Calculated properties

At the r²SCAN+rVV10 level, C18H10N4O4Zn in No. 2 shows a heat of formation of -0.21 eV/atom.
At the r²SCAN+rVV10 level, Ba2ZnPN in No. 11 shows a heat of formation of -0.94 eV/atom.
According to DFT-r2SCAN, LaTa2Ru3 in P4/mmm has a heat of formation of -0.38 eV/atom.
According to r²SCAN+rVV10, Rb2YbMgAs2 in No. 115 has a heat of formation of -0.93 eV/atom.
According to r²SCAN+rVV10, Mg(SH)I in No. 186 has a heat of formation of -0.94 eV/atom.
At the DFT-r2SCAN level, NbIr3Al2 in No. 123 shows a heat of formation of -0.94 eV/atom.
According to r²SCAN+U, Ba3TiTa2O9 in No. 2 has a heat of formation of -3.35 eV/atom.
At the DFT-r2SCAN level, Ni2CuGa in No. 59 shows a heat of formation of -0.25 eV/atom.
According to DFT-r2SCAN, HfTiNi in No. 63 has a heat of formation of -0.25 eV/atom.
At the r²SCAN+rVV10 level, Nb2PdSe4S2 in C2/m shows a heat of formation of -0.87 eV/atom.
At the DFT-r2SCAN level, Zr5Ru4Pt in No. 123 shows a heat of formation of -0.75 eV/atom.
At the r²SCAN+rVV10 level, C22H36CoN6O12 in No. 2 shows a heat of formation of -0.47 eV/atom.
At the DFT-r2SCAN level, Ag8Zn in No. 139 shows a heat of formation of 0.02 eV/atom.
According to r²SCAN+rVV10, Ba4IrI2Br in P2/m has a heat of formation of -1.37 eV/atom.
According to DFT-r2SCAN, Na2TlInO4 in No. 10 has a heat of formation of -1.54 eV/atom.
According to r²SCAN+rVV10, KTlAgI3 in No. 11 has a heat of formation of -0.87 eV/atom.
According to DFT-r2SCAN, Li3NpSn2Se6 in C2/m has a heat of formation of -1.10 eV/atom.
According to DFT-r2SCAN, NaYb(CO3)2 in No. 26 has a heat of formation of -2.13 eV/atom.
According to r²SCAN+rVV10, C12H8O3 in No. 2 has a heat of formation of -0.22 eV/atom.
According to r²SCAN+rVV10, (HCl)(HI) in Cm has a heat of formation of -0.30 eV/atom.
At the DFT-r2SCAN level, WSb2O6 in No. 41 shows a heat of formation of -1.81 eV/atom.
At the DFT-r2SCAN level, BaNi5Ge2 in No. 71 shows a heat of formation of -0.17 eV/atom.
According to DFT-r2SCAN, IrPt4Cu3 in No. 139 has a heat of formation of -0.10 eV/atom.
At the DFT-r2SCAN level, titanium dioxide in No. 62 shows a heat of formation of -3.24 eV/atom. In the lab, TiO2 (phase not stated) shows a formation enthalpy of -944 kJ/mol (298 K).